Computed values

Task: estimate the rev-vdW-DF2 result for the dissociation of Mo(cyclo[CCHCHCHCHCH])* into Mo* and cyclo[CCHCHCHCHCH]* on the Si-terminated Mo5Si3(110) surface (remark: DFT didn't follow the whole path; the saddle is mainly another motion than the bond's breaking).
Answer: Mo-C distance in the transition state (breaking bond) 3.48 Å, magnitude of the transition state's imaginary frequency (rigid slab) 46 cm-1, net Bader charge on the adsorbate in the transition state -0.36 e and zero-point correction to the forward barrier -0.02 eV

Q: What does rev-vdW-DF2 give for the reaction Mo(CH2CHCH2)4* → Mo(CH2CHCH2)3* + CH2CHCH2* on Mo(110) precovered with 11.4 H per nm² (1.75 nm² cell)?
A: The Mo-C distance in the transition state (breaking bond) is 2.78 Å, the magnitude of the transition state's imaginary frequency (rigid slab) is 45 cm-1, the net Bader charge on the adsorbate in the transition state is -1.48 e and the zero-point correction to the forward barrier is -0.02 eV.